Simulation summary

Task: estimate the r²SCAN+rVV10 result for cesium potassium thallium antimonide (CsKTlSb) in Amm2, #38.
Answer: effective mass of electrons along the crystallographic a axis 0.53 m_0, b-axis electron effective mass 0.68 m_0 and effective electron mass in the c direction 0.91 m_0

Task: estimate the r²SCAN+rVV10 result for Ag5Br4F in R3m.
Answer: effective mass of electrons 0.31 m_0

Task: estimate the r2SCAN meta-GGA result for the Ni-Pd compound Ni₃Pd in P6₃/mmc, #194.
Answer: elastic stiffness C11 336 GPa, elastic stiffness C12 155 GPa, elastic stiffness C13 118 GPa, elastic stiffness C33 341 GPa and elastic stiffness C44 42.7 GPa

Task: estimate the r2SCAN meta-GGA result for the Ca-Ni-Al compound CaNi₂Al₄ in Pnma, #62.
Answer: ωp 4.17 eV, root-mean-square Fermi velocity 5.30 ×10⁵ m/s, bulk resistivity × electron mean free path 15.7 ×10⁻¹⁶ Ω m², minimum plasma energy ħω_p 2.24 eV, highest plasma frequency ωp in any direction 5.92 eV and product of resistivity and electron mean free path along the most favourable axis 8.32 ×10⁻¹⁶ Ω m²

Q: What does r²SCAN shifted to the HSE06 gap give for CuAu-ordered GaAlN2 in P-4m2?
A: The refractive index for 589 nm light polarised normal to the c axis is 2.16 and the refractive index for 589 nm light polarised parallel to the c-axis is 2.17.

Q: What does r2SCAN meta-GGA give for Li₂SrSbH in Cmcm, #63?
A: The effective electron mass in the c direction is 0.50 m_0, the effective mass of electrons along the crystallographic a axis is 0.61 m_0 and the b-axis electron effective mass is 0.74 m_0.

Task: estimate the r2SCAN meta-GGA result for the Ba-Au-Sn compound Ba₂AuSn₃ in Fmmm, #69.
Answer: mean interband ε″ (800–2500 nm) 20

Task: estimate the r2SCAN meta-GGA result for Y3PtO in Cmcm.
Answer: unscreened Drude ħω_p 2.48 eV, lowest of the three principal unscreened plasma energies 1.44 eV, energy of the lowest-lying plasmon 12.72 eV, LSPR quality factor −ε′/ε″ (λ = 633 nm) 0.13, solar energy absorption of an opaque layer 49 % and visible transmittance T_vis at a film thickness of 10 nm 39 %

Task: estimate the r²SCAN+U+rVV10 result for potassium silver copper chloride (K₂AgCuCl₆) in C2/m, #12.
Answer: electron occupation of the 3p subshell per chlorine atom 5.6 and band center ε_3p − EF of occupied Cl states -2.44 eV

Task: estimate the r²SCAN+rVV10 result for RbCeTeCl₂ in Cmcm, #63.
Answer: magnitude of the spin contribution to the cerium magnetic moment in the presence of SOC 0.99 μB

Q: What does r2SCAN meta-GGA give for ordered Y₂Mg₀.₅Zn₀.₅Ru in R3̄m, #166?
A: The electron occupation of the 4d subshell per yttrium atom is 2.3, the band center ε_4d − EF of occupied Y states is -1.76 eV, the electron occupation of the 4d subshell per ruthenium atom is 7.6, the band center ε_4d − EF of occupied Ru states is -1.67 eV, the electron occupation of the 3d subshell per zinc atom is 9.9 and the band center ε_3d − EF of occupied Zn states is -7.41 eV.

Q: What does r2SCAN meta-GGA give for the Sr-Ca-Pt compound Sr₂Ca₃Pt₄ in P2₁/c, #14?
A: The average Sr Bader charge is 1.35 e, the average Ca Bader charge is 1.35 e and the average Pt Bader charge is -1.68 e.